At the r²SCAN level, indium telluride (In3Te4) (R-3m) (r²SCAN geometry) (remark: without dispersion, so weakly bound layers or chains may lie too far apart) shows a ⟨v_F⟩ of 8.34 ×10⁵ m/s.

According to LAK, Zr5Sb3Se (P63/mcm) (r²SCAN geometry) has a ⟨v_F⟩ of 3.82 ×10⁵ m/s.

According to LAK, D022 NbPd3 (I4/mmm) (r2SCAN structure) has a ⟨v_F⟩ of 5.64 ×10⁵ m/s.

At the LAK level, zirconium aluminum antimonide (Zr5AlSb3) (P63/mcm) (r²SCAN geometry) shows a ⟨v_F⟩ of 3.44 ×10⁵ m/s.

According to LAK, SrPtGe (P213) (r2SCAN structure) has a ⟨v_F⟩ of 6.33 ×10⁵ m/s.

According to LAK, Li5In4 (P-3m1) (r2SCAN structure) has a ⟨v_F⟩ of 10.7 ×10⁵ m/s.

At the r²SCAN level, breithauptite (nickel antimonide) (P63/mmc) (r²SCAN geometry) shows a ⟨v_F⟩ of 8.51 ×10⁵ m/s.

According to HSE06, YPdIn (P-62m) (r2SCAN structure) has a ⟨v_F⟩ of 5.51 ×10⁵ m/s.

At the HSE06 level, LaAl (Cmcm) (r2SCAN structure, axes c < b < a) shows a ⟨v_F⟩ of 5.10 ×10⁵ m/s.

According to LAK, Ni2AuSn4 intermetallic (R-3m) (r²SCAN geometry) has a ⟨v_F⟩ of 9.52 ×10⁵ m/s.

At the LAK level, β-Ni3Sb (Fm-3m) (r²SCAN geometry) (remark: the lattice has imaginary phonons at 295 K in one or more functionals) shows a ⟨v_F⟩ of 5.79 ×10⁵ m/s.

According to PBEsol, scandium nickel germanide (ScNiGe) (Pnma) (structure optimized with r2SCAN, axes chosen so that c > a > b) has a ⟨v_F⟩ of 4.02 ×10⁵ m/s.

According to HSE06, YNiGa (Pnma) (r2SCAN structure, axes b < a < c) has a ⟨v_F⟩ of 4.89 ×10⁵ m/s.

At the PBEsol level, barium palladium arsenide (BaPdAs) (P-6m2) (r²SCAN geometry) (remark: without dispersion, so weakly bound layers or chains may lie too far apart) shows a ⟨v_F⟩ of 6.31 ×10⁵ m/s.

At the LAK level, YRuGa3 intermetallic (Pm-3m) (r²SCAN geometry) shows a ⟨v_F⟩ of 5.16 ×10⁵ m/s.

At the LAK level, calcium gallium nitride (CaGaN) (P4/nmm) (r²SCAN geometry) shows a ⟨v_F⟩ of 9.45 ×10⁵ m/s.

According to PBEsol, fluorite-type PtAl2 (Fm-3m) (r2SCAN structure) has a ⟨v_F⟩ of 10.7 ×10⁵ m/s.

According to LAK, hexagonal close-packed magnesium (r²SCAN geometry) has a ⟨v_F⟩ of 11.7 ×10⁵ m/s.

At the r²SCAN + spin-orbit coupling level, La4C2Cl5 (Immm) (r2SCAN structure, axes a < b < c) (remark: without dispersion, so weakly bound layers or chains may lie too far apart) shows a ⟨v_F⟩ of 4.34 ×10⁵ m/s.

At the LAK level, L12 TiPd3 (r²SCAN geometry) shows a ⟨v_F⟩ of 4.55 ×10⁵ m/s.

At the HSE06 level, WC-type molybdenum monocarbide (r²SCAN geometry) shows a ⟨v_F⟩ of 6.58 ×10⁵ m/s.

According to r²SCAN + spin-orbit coupling, La2Zn5Pb intermetallic (Cmcm) (r²SCAN meta-GGA geometry, axes labelled b, c, a from longest to shortest) has a ⟨v_F⟩ of 4.00 ×10⁵ m/s.

According to r²SCAN, purple plague (AuAl2) (r²SCAN geometry) has a ⟨v_F⟩ of 12.4 ×10⁵ m/s.

According to r²SCAN, C14 WBe2 (r²SCAN geometry) has a ⟨v_F⟩ of 4.32 ×10⁵ m/s.

At the HSE06 level, Chevrel-type CdMo6Se8 (r²SCAN geometry) shows a ⟨v_F⟩ of 1.88 ×10⁵ m/s.

According to PBEsol, TiGeSb (P4/nmm) (r2SCAN structure) has a ⟨v_F⟩ of 5.34 ×10⁵ m/s.

According to PBEsol, KHg2-type SrAl2 (r²SCAN meta-GGA geometry, axes labelled b, c, a from longest to shortest) has a ⟨v_F⟩ of 5.78 ×10⁵ m/s.

At the r²SCAN + spin-orbit coupling level, zirconium aluminum carbide (Zr5Al3C) (P63/mcm) (r²SCAN geometry) shows a ⟨v_F⟩ of 3.87 ×10⁵ m/s.

According to PBEsol, scandium ruthenium germanide (ScRuGe) (P-62m) (r²SCAN geometry) has a ⟨v_F⟩ of 4.28 ×10⁵ m/s.

At the r²SCAN level, Lu4PdGa12 (Im-3m) (r2SCAN structure) shows a ⟨v_F⟩ of 7.37 ×10⁵ m/s.

According to r²SCAN + spin-orbit coupling, barium monogermanide (Cmcm) (DFT-r2SCAN optimised structure, c_0 < a_0 < b_0) has a ⟨v_F⟩ of 4.92 ×10⁵ m/s.

According to HSE06, ScRh6P4 (P-6) (r2SCAN structure) has a ⟨v_F⟩ of 3.70 ×10⁵ m/s.